intermetallic SrCu3Zn2 (space group #63) was studied in r²SCAN, where its elastic constant (C44) equals 38.9 GPa, its elastic constant (C55) equals 26.2 GPa and its elastic constant (C66) equals 19.1 GPa.
Na2CdTiF8 (sodium cadmium titanium fluoride) (space group #65) was studied in r²SCAN, where its mean Bader charge (Na) equals 0.91 e, its mean Bader charge (Cd) equals 1.50 e, its mean Bader charge (Ti) equals 2.55 e and its mean Bader charge (F) equals -0.73 e.
Within r2SCAN+rVV10 shifted to the HSE06 gap, C10H14Cl4 (space group #4) is found to have an onset of direct absorption at 1 per μm of 6.00 eV, a computed onset above band gap of 0.00 eV, an onset of direct absorption at 10 per μm of 6.00 eV, a direct absorption at 589 nm of 0.00 per μm and an efficiency of an ideal solar cell 0.5 μm thick by direct absorption of 0.0 %.
Within r²SCAN, intermetallic MnNiIr2 (space group #123) is found to have a quadrupole coupling size (Ni) of 5.34 MHz and a highest NQR line (Ni) of 2.67 MHz.
LiYI3 (lithium yttrium iodide) (space group #11) was studied in HSE, where its sizes of the largest moments within atomic spheres (Y) equals 0.43 μB.
RbAmW2O8 (rubidium americium tungsten oxide) (space group #15) was studied in r²SCAN, where its nearest neighbours (W–O) equals 1.78 Å, its nearest neighbours (Am–O) equals 2.36 Å and its nearest neighbours (Rb–O) equals 2.92 Å.
Within r²SCAN, the 193Ir Mössbauer effect in intermetallic MgIr2Zn (space group #12) is found to have an isomer shift against Ir metal (Ir) of -0.18 mm/s.
Within r2SCAN + spin-orbit coupling, Na2TlScBr6 (sodium thallium scandium bromide) (space group #146) is found to have a r2SCAN gap with the coupling of 3.06 eV.
YAgO2 (yttrium silver oxide) (space group #62) was studied in r2SCAN + spin-orbit coupling, where its valence spin splitting equals 0.00 meV, its valence spin splitting coefficient α equals 0.00 eV Å, its conduction spin splitting equals 0.00 meV and its conduction spin splitting coefficient α equals 0.00 eV Å.
Within r²SCAN, intermetallic YVPt2Sn2 (space group #31) is found to have a mean Bader basin volume (Y) of 15.2 Å³, a mean Bader basin volume (V) of 11.9 Å³, a mean Bader basin volume (Pt) of 27.0 Å³ and a mean Bader basin volume (Sn) of 23.3 Å³.
Within r²SCAN, intermetallic La2Pt9Ga16 (space group #71) is found to have an electrons per atom (filled shells, Ga 4s) of 1.1, a band centre from the Fermi level (filled shells, Ga 4s) of -6.93 eV, an electrons per atom (filled shells, Ga 4p) of 2.1 and a band centre from the Fermi level (filled shells, Ga 4p) of -4.09 eV.
Ba2Cd2P3 (barium cadmium phosphide) (space group #12) was studied in r2SCAN+rVV10, where its electron mass (along b) equals 0.29 m_e, its electron mass (at 15° from the normal to the ab plane) equals 0.33 m_e and its electron mass (at 15° from a) equals 2.9 m_e.
intermetallic Ca5Pd6Sn (space group #71) was studied in r²SCAN, where its formation energy equals -0.7 eV/atom.
Within r²SCAN, Ni2FeSe4 (nickel iron selenide) (space group #12) is found to have a bulk modulus of 69 GPa.
Within r²SCAN, intermetallic Rh3Pt2Cu (space group #12) is found to have a plasma frequency of 4.24 eV, a rms Fermi velocity of 2.92 ×10⁵ m/s, a resistivity times mean free path of 9.13 ×10⁻¹⁶ Ω m², a lowest plasma frequency of 3.99 eV, a highest plasma frequency of 4.36 eV and a resistivity times mean free path along best axis of 8.62 ×10⁻¹⁶ Ω m².
Ca2LaIrO6 (calcium lanthanum iridium oxide) (space group #14) was studied in r²SCAN, where its elastic constant (C11) equals 197 GPa, its elastic constant (C12) equals 119 GPa, its elastic constant (C13) equals 85.4 GPa, its elastic constant (C22) equals 216 GPa, its elastic constant (C23) equals 67.6 GPa and its elastic constant (C33) equals 203 GPa.